| Formula | Space group | Case | Method | Remark | Surface energy per unit area [J/m^2] |
|---|---|---|---|---|---|
| Ta$_{11}$OsSi$_{24}$ | C2 | (11$\bar{1}$) face | DFT-r2SCAN | - | 1.99 |
| Si$_{19}$Te$_{8}$ | R3c | (21$\bar{3}$1) face | DFT-r2SCAN | perhaps lowered by a distortion | 0.71 |
| Tm$_{3}$Mg$_{2}$Al | P$\bar{3}$m1 | (01$\bar{1}$1) face | DFT-r2SCAN | - | 1.26 |
| Tl$_{2}$CdSnTe$_{4}$ | I$\bar{4}$2m | (110) face | r2SCAN+rVV10 | - | 0.31 |
| AgAu$_{3}$S$_{2}$ | R$\bar{3}$m | (11$\bar{2}$3) face | DFT-r2SCAN | perhaps lowered by a distortion | 0.34 |
| Sn$_{3}$Ge | P$\bar{4}$m2 | (110) face | r2SCAN+rVV10 | - | 0.80 |
| Pt7Sn | Fm-3m | (211) surface | DFT-r2SCAN | - | 1.65 |
| La3Ni4P4 | Immm | (015) surface, no spin | DFT-r2SCAN | - | 1.08 |
| AsTe | Fm$\bar{3}$m | (311) face | r2SCAN+rVV10 | - | 0.46 |
| calcium magnesium silicide | Pnma | (112) face | r2SCAN+rVV10 | - | 1.06 |
| Ba$_{5}$YO$_{6}$ | C2/m | (001) face | DFT-r2SCAN | - | 0.44 |
| Hg$_{3}$Cd$_{8}$MoTe$_{12}$ | P1 | (010) face | r2SCAN+rVV10 | perhaps lowered by a distortion | 0.38 |
| pavonite (AgBi$_{3}$S$_{5}$) | - | (001) face | r2SCAN+rVV10 | may be polar | 0.50 |
| AgCuAl$_{2}$O$_{4}$ | P$\bar{6}$m2 | (21$\bar{3}$0) face | DFT-r2SCAN | - | 1.39 |
| Ti$_{4}$CuAg | P4/mmm | (001) face | DFT-r2SCAN | - | 1.46 |
| rubidium aluminate | I$\bar{4}$2d | (112) face | DFT-r2SCAN | - | 1.25 |